Relaxed structures from a DFT study of these cases:
- an N vacancy with added H near the interface of SiO2 on GaN(1-100)
- an N vacancy near the interface of SiO2 on GaN(1-100)

They can include metastable forms and reference structures, such as a clean host or a free molecule. Learned potentials proposed many of the starting structures, and made any amorphous part.

A periodic cell (Ga80H5N79O70Si35, charge +1, net moment 1 μB), relaxed in r2SCAN:
269
Lattice="12.7344 0 0 0 10.3688 0 -0.7418 0.9081 25.2844" pbc="T T T"
Ga 10.884 2.747 0.623
N 10.857 4.725 0.581
N 4.562 4.845 0.596
Ga 1.378 8.07 0.598
N 1.445 10.058 0.577
Ga 1.382 2.821 0.655
N 7.701 4.635 0.719
N 1.364 4.775 0.656
Ga 7.729 8.029 0.674
Ga 10.924 7.955 0.652
Ga 4.534 8.06 0.736
N 10.835 9.908 0.651
Ga 4.58 2.896 0.773
N 4.607 10.022 0.794
Ga 7.716 2.716 0.934
N 7.685 9.99 0.891
Ga 12.508 0.265 1.482
Ga 12.477 5.459 1.511
N 12.503 2.212 1.569
Ga 6.143 5.449 1.631
Ga 9.298 5.397 1.609
Ga 2.955 5.504 1.551
N 9.325 7.342 1.626
N 2.915 7.445 1.64
N 6.138 7.39 1.647
N 12.543 7.411 1.592
Ga 9.325 0.232 1.715
Ga 2.973 0.306 1.657
N 9.379 2.173 1.733
N 2.964 2.257 1.652
Ga 6.13 0.283 1.806
N 6.092 2.222 1.813
Ga 12.499 2.862 3.402
N 2.954 4.848 3.4
N 12.497 4.822 3.369
Ga 12.518 8.054 3.413
N 12.512 10.014 3.365
Ga 2.95 2.893 3.466
Ga 9.351 2.857 3.517
N 6.132 4.835 3.474
N 9.322 4.808 3.455
Ga 6.14 8.036 3.478
Ga 9.332 8.015 3.453
Ga 2.932 8.062 3.462
N 2.949 10.019 3.471
N 9.334 9.967 3.522
Ga 6.13 2.887 3.579
N 6.132 9.982 3.586
Ga 1.34 0.297 4.34
Ga 1.348 5.476 4.317
Ga 10.931 5.466 4.339
Ga 4.523 0.293 4.417
Ga 7.747 0.272 4.427
Ga 10.947 0.272 4.358
N 1.347 2.25 4.361
N 4.516 2.245 4.43
N 7.75 2.228 4.434
N 10.949 2.225 4.4
Ga 4.526 5.486 4.361
Ga 7.737 5.468 4.378
N 1.348 7.427 4.388
N 4.528 7.429 4.387
N 7.738 7.41 4.396
N 10.941 7.415 4.374
Ga 1.35 2.897 6.188
Ga 4.536 2.901 6.235
Ga 7.745 2.89 6.244
Ga 10.926 2.891 6.213
N 1.354 4.85 6.172
N 7.737 4.841 6.217
N 10.923 4.844 6.19
N 4.539 4.851 6.203
Ga 1.357 8.078 6.21
Ga 4.538 8.076 6.215
Ga 7.735 8.069 6.221
Ga 10.934 8.069 6.204
N 1.35 10.033 6.19
N 4.529 10.025 6.24
N 10.932 10.022 6.209
N 7.739 10.018 6.256
Ga 2.936 0.311 7.11
Ga 6.129 0.303 7.123
Ga 9.34 0.305 7.119
Ga 12.51 0.306 7.118
N 2.936 2.261 7.122
N 6.14 2.257 7.138
N 12.507 2.258 7.138
Ga 2.941 5.496 7.098
Ga 6.138 5.494 7.108
Ga 9.336 5.487 7.113
Ga 12.507 5.496 7.107
N 2.946 7.446 7.144
N 6.13 7.443 7.14
N 9.341 7.439 7.126
N 9.34 2.257 7.159
N 12.518 7.448 7.171
Ga -0.238 2.924 8.948
Ga 2.956 2.919 8.931
N 2.945 4.87 8.941
N 6.142 4.869 8.944
Ga 9.338 8.095 8.944
N 2.947 10.047 8.948
Ga 6.148 2.921 8.952
Ga 9.32 2.918 8.982
N -0.231 4.877 8.956
N 9.335 4.864 8.957
Ga -0.206 8.094 9.009
Ga 2.963 8.1 8.97
Ga 6.129 8.093 8.969
N -0.227 10.049 8.973
N 6.119 10.04 8.952
N 9.323 10.051 8.966
N 1.359 2.265 9.841
N 4.553 2.27 9.846
Ga 1.362 5.544 9.85
Ga 4.548 5.518 9.84
N 7.748 7.45 9.847
Ga 1.383 10.679 9.848
Ga 7.702 10.708 9.835
Ga 10.904 10.699 9.841
N 7.722 2.29 9.915
N 10.918 2.282 9.918
Ga 7.738 5.497 9.866
Ga 10.909 5.521 9.882
N 4.53 7.469 9.933
N 10.914 7.474 9.912
Ga 4.534 10.684 9.864
N 1.412 7.49 9.97
Ga 4.56 2.934 11.643
Ga 1.406 2.994 11.599
Ga 7.752 8.122 11.637
N 7.684 10.071 11.638
Ga 10.897 2.996 11.725
N 1.36 4.934 11.676
N 4.55 4.888 11.652
N 7.73 4.873 11.698
N 10.895 4.921 11.727
Ga 10.915 8.09 11.745
N 1.373 10.027 11.73
N 10.921 10.046 11.733
N 4.492 10.053 11.684
Ga 7.687 2.941 11.761
Ga 4.544 8.116 11.779
Ga 1.449 8.091 11.854
Ga -0.215 10.791 12.333
N 2.953 2.323 12.509
O -0.184 7.394 12.46
N -0.177 2.291 12.576
N 9.322 2.266 12.598
Ga 2.977 5.509 12.603
Ga 6.134 5.462 12.622
N 6.197 7.423 12.564
Ga 6.098 10.639 12.633
Ga 9.263 10.712 12.553
N 6.093 2.23 12.714
Ga -0.234 5.46 12.661
N 9.314 7.591 12.718
Ga 2.966 10.719 12.706
Ga 9.278 5.515 12.784
N 3.016 7.471 13.022
H 9.323 2.538 13.584
H 11.306 6.394 13.988
Si 2.933 2.981 14.147
O 2.931 4.566 14.123
O 5.917 9.621 14.141
Si 0.054 2.846 14.237
O -0.198 4.421 14.198
O 6.084 4.497 14.175
Si 6.211 8.051 14.208
O 9.01 9.99 14.173
H 2.81 10.361 14.173
Si 5.809 2.93 14.336
Si 9.043 8.401 14.31
O 1.537 2.429 14.764
O 4.309 2.468 14.811
Si 3.479 7.557 14.828
O 5.05 7.116 14.856
O 7.657 7.745 14.863
O 11.757 1.935 15.096
O 10.233 8.096 15.336
O 6.72 2.228 15.443
Si 11.089 6.737 15.378
O 2.589 6.563 15.748
O 3.584 8.964 15.665
O 10.165 5.591 15.971
O -0.276 7.088 16.107
O 8.567 3.639 16.444
Si 11.644 2 16.721
Si 7.455 2.542 16.835
Si 9.822 4.435 17.023
O 11.09 3.46 17.095
O 10.702 0.807 17.237
O 8.097 1.129 17.244
Si 3.828 9.088 17.287
O 0.368 1.927 17.39
Si 2.688 6.356 17.379
Si -0.05 7.421 17.681
O 2.663 10.123 17.732
O 3.297 4.948 17.877
O 3.649 7.57 17.859
O 0.259 8.997 17.869
O 5.218 9.58 17.974
O 6.594 3.123 18.067
O 1.217 6.488 18.053
Si 9.373 0.836 18.168
O 9.536 5.091 18.451
O 11.332 7.061 18.462
Si 1.432 9.735 18.71
O 9.17 9.794 18.861
Si 0.643 2.156 18.98
O 9.524 2.073 19.222
O 1.829 3.188 19.179
Si 3.166 4.056 19.238
Si 10.117 6.364 19.261
O 4.399 3.046 19.391
Si 5.95 2.645 19.48
O 8.862 7.341 19.48
Si 5.617 9.909 19.542
O 0.971 11.041 19.535
O 6.123 1.062 19.629
O 12.069 2.751 19.706
O 1.985 8.63 19.728
Si 8.519 8.832 19.979
O 6.902 9.024 20.046
Si 10.682 2.249 20.361
O 4.28 9.785 20.477
O 3.096 4.988 20.553
O 10.732 5.817 20.644
O 6.648 3.285 20.801
O 10.93 0.771 20.911
Si 3.051 8.799 20.927
O 5.599 5.617 21.155
O 3.806 7.43 21.195
O 8.342 5.181 21.375
O 9.348 9.09 21.362
O 10.217 3.323 21.466
Si 4.032 5.89 21.497
Si 6.828 4.666 21.62
Si 9.913 4.894 21.684
O 12.049 8.923 21.819
Si 10.706 9.852 21.851
O 2.075 9.196 22.137
Si 0.593 9.29 22.789
O 3.58 5.678 23.059
O 0.31 10.88 23.087
O 6.701 4.663 23.238
O 10.415 5.378 23.154
O 10.554 10.445 23.341
O 2.618 0.923 23.82
O 8.213 11.05 23.809
O 5.424 11.084 23.864
O 8.3 6.604 23.977
O 5.644 6.838 24.11
Si 1.079 1.31 24.233
O 0.577 8.437 24.155
Si 9.737 1.056 24.293
O 0.761 2.872 24.338
Si 6.912 5.875 24.276
Si 9.883 6.409 24.279
Si 4.049 6.593 24.312
O 10.064 2.625 24.383
O 10.474 7.879 24.405
Si 6.858 1.171 24.531
Si 4.025 1.321 24.474
O 4.084 2.915 24.517
O 3.457 8.066 24.462
H 7.062 8.743 24.451
O 6.962 2.739 24.668
H 0.628 6.036 24.978

A periodic cell (Ga80H5N79O70Si35, charge -1, net moment 1 μB), relaxed in r2SCAN:
269
Lattice="12.7344 0 0 0 10.3688 0 -0.7418 0.9081 25.2844" pbc="T T T"
N 10.884 4.713 0.41
Ga 10.903 2.74 0.582
N 4.572 4.861 0.63
Ga 10.931 7.945 0.632
Ga 1.392 8.059 0.606
N 10.85 9.9 0.633
N 1.465 10.049 0.586
Ga 1.402 2.811 0.672
N 7.703 4.63 0.687
N 1.394 4.765 0.66
Ga 7.731 8.033 0.67
Ga 4.592 2.904 0.797
Ga 4.548 8.08 0.793
N 4.623 10.035 0.809
Ga 7.729 2.719 0.935
N 7.696 10.002 0.883
Ga 12.519 0.254 1.484
Ga 9.329 5.379 1.538
Ga 12.478 5.439 1.464
N 12.51 2.205 1.56
Ga 2.964 5.499 1.594
N 9.332 7.327 1.598
N 12.544 7.391 1.572
Ga 9.343 0.228 1.707
Ga 2.987 0.302 1.681
N 9.402 2.173 1.713
N 2.98 2.253 1.671
Ga 6.165 5.447 1.654
N 2.922 7.441 1.663
N 6.158 7.39 1.667
Ga 6.149 0.286 1.823
N 6.111 2.225 1.824
N 12.499 4.805 3.339
Ga 12.507 2.844 3.406
N 2.968 4.83 3.428
N 9.336 4.793 3.406
Ga 9.334 7.99 3.44
Ga 12.525 8.026 3.408
N 12.524 9.991 3.356
Ga 9.365 2.842 3.512
Ga 2.965 2.875 3.497
N 6.146 4.821 3.489
Ga 2.943 8.046 3.492
Ga 6.153 8.02 3.507
N 9.339 9.948 3.505
N 2.967 10.004 3.484
Ga 6.146 2.873 3.603
N 6.144 9.969 3.591
Ga 10.936 5.439 4.336
Ga 1.348 5.45 4.337
N 10.939 7.387 4.344
Ga 7.761 0.249 4.444
Ga 10.953 0.246 4.358
Ga 1.352 0.272 4.356
N 1.354 2.228 4.366
N 7.77 2.209 4.44
N 10.956 2.202 4.394
Ga 7.76 5.442 4.393
Ga 4.542 5.463 4.405
N 1.354 7.401 4.384
N 4.542 7.408 4.408
N 7.751 7.386 4.402
Ga 4.541 0.271 4.45
N 4.534 2.225 4.451
Ga 1.361 2.862 6.213
Ga 10.93 2.855 6.227
N 1.36 4.816 6.184
N 4.552 4.817 6.238
N 7.75 4.807 6.229
N 10.923 4.808 6.184
Ga 1.373 8.04 6.223
Ga 7.733 8.031 6.246
Ga 10.922 8.032 6.183
N 1.369 9.998 6.189
N 10.932 9.987 6.189
Ga 4.55 2.864 6.276
Ga 7.757 2.854 6.273
Ga 4.552 8.039 6.256
N 4.55 9.99 6.259
N 7.743 9.983 6.26
Ga 2.952 0.266 7.149
Ga 9.348 0.263 7.14
Ga 12.515 0.269 7.114
N 2.946 2.221 7.14
N 12.512 2.221 7.134
Ga 12.507 5.448 7.138
N 9.34 7.394 7.115
N 12.505 7.397 7.096
Ga 6.144 0.257 7.175
N 6.157 2.215 7.167
N 9.35 2.218 7.175
Ga 6.154 5.448 7.167
Ga 9.348 5.442 7.158
Ga 2.943 5.456 7.153
N 2.962 7.408 7.162
N 6.139 7.401 7.18
Ga -0.238 8.041 8.92
Ga 9.327 8.04 8.948
N -0.224 9.999 8.928
Ga -0.233 2.877 8.969
Ga 2.964 2.868 8.975
Ga 6.158 2.858 9.009
Ga 9.336 2.864 9.027
N -0.234 4.819 8.976
N 2.945 4.82 8.983
N 6.159 4.812 8.999
N 9.344 4.808 8.998
Ga 2.975 8.046 9.026
Ga 6.124 8.028 9.046
N 2.964 9.995 8.967
N 6.143 9.98 8.994
N 9.334 9.998 8.96
N 1.36 2.237 9.847
N 1.346 7.403 9.825
N 10.912 7.377 9.828
N 4.561 2.187 9.871
N 10.933 2.243 9.934
Ga 4.543 5.454 9.917
N 7.759 7.382 9.879
Ga 4.546 10.592 9.935
Ga 7.738 10.64 9.89
Ga 1.366 10.657 9.856
Ga 10.936 10.661 9.857
N 7.74 2.228 9.958
Ga 7.76 5.426 9.951
Ga 10.932 5.428 9.975
Ga 1.344 5.459 9.953
N 4.536 7.407 10.031
Ga 1.09 8.107 11.612
Ga 11.007 8.064 11.644
N 1.374 9.987 11.632
N 10.916 10.009 11.646
Ga 4.548 2.848 11.68
Ga 1.371 2.9 11.664
N 4.566 4.79 11.702
Ga 7.839 8.047 11.683
N 7.745 9.995 11.693
Ga 7.724 2.862 11.826
Ga 10.977 2.87 11.804
N 7.79 4.801 11.805
N 10.944 4.817 11.835
N 1.33 4.867 11.789
N 4.549 9.938 11.753
Ga 4.623 7.994 11.978
N 2.948 2.182 12.515
N -0.151 2.058 12.612
N 9.446 7.451 12.643
Ga -0.217 10.443 12.638
Ga 9.347 10.617 12.595
N 6.107 2.148 12.731
N 9.351 2.179 12.656
Ga 6.145 5.406 12.688
N 6.372 7.349 12.699
Ga 2.932 10.547 12.696
Ga 6.145 10.551 12.685
Ga 2.994 5.454 12.755
Ga 9.368 5.461 12.806
H 1.408 7.213 12.777
Ga -0.243 5.475 13.019
N 3.578 7.172 13.369
H 9.368 2.464 13.639
O -0.197 9.013 13.859
Si 2.892 2.8 14.163
O 2.792 4.376 14.184
O 5.953 4.42 14.207
O 6.21 9.574 14.225
O 9.44 9.794 14.192
H 2.795 10.149 14.157
Si 0.057 2.599 14.259
Si 5.763 2.842 14.334
O -0.293 4.143 14.322
Si 6.539 8.007 14.345
Si 9.4 8.198 14.27
Si 12.189 7.548 14.478
O 9.291 5.039 14.588
O 1.539 2.172 14.801
O 4.288 2.317 14.815
O 8.015 7.701 14.932
Si 3.947 7.34 15.037
O 11.772 1.633 15.078
O 10.654 7.597 15.063
O 5.557 7.129 15.264
O 6.701 2.191 15.448
O 0.263 7.157 15.823
O 3.805 8.825 15.768
O 3.167 6.299 16.014
Si 9.308 4.629 16.138
O 10.207 3.291 16.29
Si 11.296 2.159 16.526
O 7.858 4.151 16.68
Si 7.218 2.695 16.888
O 8.154 1.445 17.247
O -0.172 2.792 17.301
O 9.799 5.682 17.272
Si 3.99 9.124 17.349
O 10.713 0.916 17.373
Si 0.22 7.464 17.412
O 0.515 9.055 17.531
Si 2.957 6.361 17.617
O 2.883 10.268 17.689
O 1.392 6.515 18.017
O 6.177 2.877 18.101
O 3.718 7.707 18.114
O 5.375 9.617 18.06
Si 9.341 1.051 18.217
O 11.603 7.191 18.247
O 3.578 5.067 18.366
Si 1.486 9.953 18.443
Si 10.211 6.461 18.619
Si 0.406 2.492 18.775
O 0.775 0.935 18.916
O 9.017 10.035 18.905
O 1.682 3.409 18.983
O 9.029 7.483 19.06
O 9.511 2.271 19.275
Si 3.107 3.939 19.431
Si 5.724 2.476 19.591
O 4.127 2.699 19.562
O 1.839 9.05 19.715
Si 5.689 9.775 19.662
O 6.09 0.95 19.942
O 12.048 2.889 19.888
Si 8.601 8.819 19.853
O 10.453 5.559 19.968
O 6.987 8.875 20.094
Si 10.631 2.368 20.443
O 4.362 9.455 20.566
O 6.42 3.368 20.764
Si 2.927 8.724 20.84
O 3.015 4.574 20.914
O 3.23 7.152 20.895
O 10.85 0.86 20.951
O 8.145 5.317 21.153
O 5.404 5.736 21.211
O 9.471 8.98 21.234
Si 9.746 5.042 21.335
O 10.069 3.456 21.497
Si 6.668 4.761 21.539
Si 3.806 5.819 21.543
O 12.089 8.965 21.781
Si 10.724 9.86 21.8
O 2.098 9.114 22.169
O 10.328 5.729 22.72
Si 0.611 9.279 22.792
O 3.446 5.793 23.134
O 0.333 10.87 23.099
O 6.688 4.687 23.165
O 10.535 10.405 23.309
O 2.637 0.921 23.826
O 8.218 11.06 23.803
O 8.259 6.622 23.934
O 5.433 11.105 23.867
Si 9.865 6.465 24.097
O 5.618 6.832 24.104
Si 1.098 1.302 24.246
Si 6.888 5.869 24.241
O 0.556 8.428 24.161
Si 9.755 1.038 24.27
O 10.107 2.603 24.351
O 0.781 2.864 24.351
Si 4.029 6.642 24.366
O 10.44 7.925 24.352
H 7.023 8.751 24.444
Si 6.869 1.192 24.528
Si 4.036 1.33 24.487
O 4.084 2.926 24.535
O 3.477 8.126 24.509
O 6.972 2.763 24.654
H 0.685 6.019 24.981

A periodic cell (Ga80H5N79O70Si35, charge +2), relaxed in r2SCAN:
269
Lattice="12.7344 0 0 0 10.3688 0 -0.7418 0.9081 25.2844" pbc="T T T"
N 10.87 4.728 0.529
Ga 10.895 2.755 0.625
N 4.569 4.855 0.603
Ga 10.93 7.958 0.642
Ga 1.391 8.061 0.61
N 10.848 9.913 0.645
N 1.46 10.046 0.586
Ga 1.396 2.814 0.65
N 7.707 4.643 0.723
N 1.379 4.769 0.659
Ga 7.741 8.035 0.679
Ga 4.59 2.901 0.772
Ga 4.544 8.074 0.76
N 4.618 10.03 0.806
Ga 7.728 2.723 0.934
N 7.696 9.997 0.898
Ga 12.52 0.263 1.478
Ga 12.483 5.455 1.492
N 12.515 2.211 1.571
Ga 9.316 5.398 1.589
Ga 2.964 5.502 1.561
Ga 6.153 5.454 1.637
N 9.339 7.343 1.631
N 12.545 7.406 1.592
Ga 9.339 0.235 1.714
Ga 2.984 0.307 1.664
N 9.391 2.178 1.739
N 2.975 2.258 1.659
N 2.925 7.442 1.659
N 6.153 7.395 1.66
Ga 6.143 0.29 1.812
N 6.104 2.229 1.817
Ga 12.513 2.859 3.401
N 2.97 4.845 3.416
N 9.339 4.809 3.45
N 12.507 4.82 3.365
Ga 12.528 8.049 3.412
N 12.525 10.01 3.37
Ga 2.965 2.89 3.47
Ga 9.365 2.858 3.519
N 6.148 4.836 3.485
Ga 6.157 8.037 3.486
Ga 9.347 8.013 3.454
Ga 2.946 8.061 3.474
N 2.966 10.018 3.484
N 9.349 9.967 3.527
Ga 6.145 2.888 3.581
N 6.148 9.984 3.595
Ga 1.354 0.293 4.342
Ga 1.358 5.473 4.316
Ga 10.945 5.464 4.337
Ga 4.541 0.291 4.425
Ga 7.764 0.271 4.431
Ga 10.961 0.269 4.359
N 1.36 2.246 4.369
N 4.534 2.243 4.441
N 7.766 2.228 4.445
N 10.962 2.223 4.409
Ga 4.544 5.484 4.37
Ga 7.755 5.466 4.379
N 1.358 7.423 4.397
N 4.546 7.428 4.402
N 7.755 7.409 4.409
N 10.954 7.412 4.385
Ga 1.367 2.892 6.189
Ga 4.556 2.896 6.241
Ga 7.761 2.886 6.25
Ga 10.941 2.887 6.216
N 1.37 4.846 6.183
N 4.563 4.847 6.222
N 7.756 4.838 6.231
N 10.937 4.841 6.201
Ga 1.374 8.074 6.213
Ga 4.561 8.073 6.222
Ga 7.754 8.067 6.228
Ga 10.95 8.066 6.208
N 1.368 10.029 6.202
N 10.947 10.019 6.221
N 4.554 10.021 6.256
N 7.757 10.016 6.269
Ga -0.207 0.302 7.12
Ga 2.957 0.307 7.113
Ga 6.151 0.299 7.137
Ga 9.356 0.302 7.126
N 2.954 2.257 7.13
N 12.522 2.254 7.147
Ga -0.21 5.492 7.106
Ga 2.961 5.492 7.1
Ga 6.16 5.49 7.121
Ga 9.352 5.485 7.118
N 9.358 7.435 7.145
N 6.161 2.254 7.16
N 9.355 2.255 7.177
N -0.201 7.442 7.183
N 2.967 7.442 7.151
N 6.153 7.439 7.165
Ga -0.217 2.914 8.949
Ga 2.978 2.912 8.931
Ga 6.166 2.909 8.969
Ga 9.335 2.91 8.992
N -0.211 4.87 8.973
N 2.97 4.864 8.951
N 6.169 4.862 8.98
N 9.352 4.861 8.988
Ga -0.179 8.092 9.01
Ga 2.991 8.096 8.968
Ga 6.15 8.09 8.986
Ga 9.356 8.094 8.952
N -0.209 10.045 8.987
N 2.974 10.043 8.959
N 6.15 10.038 8.98
N 9.34 10.048 8.987
N 1.378 2.259 9.841
Ga 1.391 5.543 9.85
Ga 1.408 10.675 9.846
Ga 10.925 10.697 9.845
N 4.571 2.264 9.862
N 10.934 2.282 9.932
Ga 4.563 5.515 9.854
Ga 7.753 5.494 9.877
Ga 10.943 5.519 9.867
N 7.776 7.443 9.888
N 10.931 7.466 9.927
Ga 4.556 10.677 9.879
Ga 7.728 10.706 9.862
N 7.743 2.293 9.956
N 1.443 7.486 9.967
N 4.553 7.465 9.954
Ga 1.425 2.984 11.594
Ga 4.57 2.924 11.654
Ga 10.916 2.962 11.737
N 1.382 4.924 11.676
N 4.575 4.88 11.672
Ga 7.756 8.138 11.664
Ga 10.97 8.109 11.741
N 1.404 10.022 11.734
N 4.518 10.045 11.707
N 7.721 10.071 11.684
Ga 7.704 2.91 11.805
N 7.776 4.869 11.786
N 10.915 4.909 11.771
Ga 1.5 8.091 11.842
Ga 4.56 8.109 11.798
N 10.941 10.044 11.751
Ga -0.181 10.781 12.336
O -0.138 7.386 12.405
N 2.962 2.318 12.515
Ga 9.336 5.634 12.529
N -0.162 2.283 12.564
N 9.345 2.26 12.645
Ga 2.994 5.499 12.619
N 6.222 7.418 12.591
Ga 9.3 10.697 12.601
N 6.101 2.225 12.737
Ga -0.178 5.456 12.679
Ga 6.126 5.466 12.666
Ga 6.111 10.633 12.663
Ga 2.986 10.715 12.723
N 9.366 7.546 12.766
N 3.038 7.454 13.045
H 9.372 2.512 13.636
H 11.625 6.619 13.998
O 2.891 4.556 14.137
Si 0.039 2.82 14.235
Si 2.909 2.969 14.154
O -0.2 4.4 14.198
O 6.084 4.485 14.199
Si 6.229 8.04 14.239
O 5.973 9.615 14.175
O 9.126 9.926 14.213
H 2.832 10.355 14.188
Si 5.787 2.921 14.359
Si 9.083 8.349 14.39
O 1.516 2.387 14.752
O 4.284 2.466 14.817
O 5.071 7.093 14.872
Si 3.497 7.536 14.868
O 7.677 7.707 14.886
O 11.682 1.915 15.034
O 10.014 5.355 15.273
Si 11.077 6.597 15.329
O 10.228 7.961 15.443
O 6.667 2.207 15.477
O 3.624 8.958 15.663
O 2.613 6.557 15.813
O 12.23 6.64 16.402
O 8.15 4.003 16.473
Si 11.49 2.061 16.652
Si 9.609 4.585 16.679
Si 7.368 2.64 16.861
O 10.63 3.387 16.896
O 8.269 1.346 17.128
O 10.777 0.796 17.344
O 0.214 2.327 17.258
Si 3.857 9.128 17.287
Si 2.726 6.373 17.461
O 0.394 8.937 17.543
O 2.713 10.207 17.682
Si -0.024 7.383 17.773
O 9.751 5.644 17.853
O 3.645 7.632 17.898
O 3.369 4.989 17.989
O 5.249 9.603 17.977
O 6.507 3.031 18.149
O 1.264 6.481 18.145
Si 9.378 0.891 18.187
Si 1.385 9.802 18.515
O 11.492 7.356 18.812
O 9.007 9.842 18.801
Si 0.516 2.294 18.857
O 1.744 3.246 19.13
O 0.765 0.74 19.203
Si 10.175 6.487 19.166
O 9.471 2.073 19.298
O 4.277 2.858 19.337
Si 3.143 3.988 19.268
Si 5.839 2.558 19.546
O 8.887 7.373 19.518
Si 5.59 9.849 19.579
O 11.979 2.842 19.675
O 1.825 8.781 19.661
O 6.102 0.994 19.751
Si 8.484 8.861 19.978
O 6.861 8.952 20.082
Si 10.663 2.248 20.398
O 10.601 5.54 20.386
O 4.226 9.673 20.457
O 3.132 4.761 20.677
Si 2.927 8.751 20.837
O 11.012 0.763 20.875
O 6.447 3.29 20.857
O 3.536 7.289 20.949
O 5.558 5.708 21.181
O 8.256 5.111 21.343
O 9.331 9.173 21.333
Si 3.966 5.864 21.488
O 10.165 3.254 21.552
Si 6.727 4.677 21.637
Si 9.833 4.838 21.616
O 12.016 8.89 21.848
Si 10.715 9.873 21.838
O 2.037 9.105 22.122
Si 0.573 9.242 22.805
O 10.391 5.474 23.011
O 3.548 5.759 23.064
O 0.327 10.838 23.098
O 6.624 4.678 23.254
O 10.562 10.494 23.314
O 2.633 0.899 23.82
O 8.22 11.054 23.815
O 5.435 11.087 23.874
O 8.283 6.589 23.951
O 5.639 6.875 24.138
Si 1.093 1.285 24.234
Si 9.875 6.423 24.219
O 0.564 8.4 24.178
Si 9.742 1.075 24.289
O 0.771 2.847 24.341
Si 6.89 5.887 24.281
Si 4.043 6.631 24.329
O 10.065 2.643 24.389
O 10.444 7.901 24.381
Si 6.868 1.179 24.535
Si 4.033 1.319 24.477
O 4.08 2.914 24.52
O 3.452 8.101 24.484
H 7.092 8.746 24.458
O 6.978 2.748 24.669
H 0.653 6.036 24.983
